Calculations on the reaction O-H* + PCl3 → O-PCl2* + HCl on a-SiO2 (4.1 OH/nm²) (surface cell area 1.45 nm²) with r²SCAN+rVV10 (remark: one patch of a glass that a learned potential made; the slab has a lower form) yield a minimum possible magnitude of the transition state's imaginary frequency of 162 cm^-1 and a zero-point energy correction to the transition-state energy relative to the separated reactants of -0.01 eV.